Calculated properties

Within LDA on r²SCAN+rVV10 geometries, a free-standing (101) film of 6 cation layers cut from polar orthorhombic (Pmn21) HfO2 (indexed on a 3.4 × 5.1 × 3.8 Å cell, with 1 H2O taken up on each face per 26 Å² cell, faces named by its polarization as cut) (remark: not checked against measurements; the film left that phase as it relaxed, and what it became depends on the search) is found to have an excess energy per surface area (mean of both faces, relative to the crystal and free H2O at 0 K) of 0.338 J/m² and an energy relative to the bulk monoclinic (P21/c) phase and free H2O at 0 K of 192.7 meV per cation.
an isolated slab with 6 metal-atom layers built from bulk P42/nmc Hf0.5Zr0.5O2 in the (001) orientation (indexed on a 3.6 × 3.6 × 5.2 Å cell, Hf and Zr in alternate planes, in-plane lattice relaxed, with areas as cut, bare) was studied in PBEsol on r²SCAN+rVV10 geometries (remark: not checked against measurements; the film left that phase as it relaxed, and what it became depends on the search), where its excess energy per surface area (mean of both faces, relative to the crystal) equals 0.768 J/m² and its energy relative to the bulk monoclinic (P21/c) phase equals 311.4 meV per cation.
Within HSE06 on r²SCAN+rVV10 geometries, a vacuum-separated ZrO2 (011) slab containing 8 cation planes and constructed from the non-centrosymmetric orthorhombic structure (space group Pca2_1) (polar axis c, at -1.5% biaxial strain, bare) (remark: not checked against measurements; includes the effect of the field from its faces' net charge; it may have no barrier to the lower form; only metastable) is found to have an excess energy per surface area (mean of both faces, relative to the equally strained crystal) of 1.716 J/m² and an energy relative to the bulk monoclinic (P21/c) phase without strain of 568.9 meV per cation.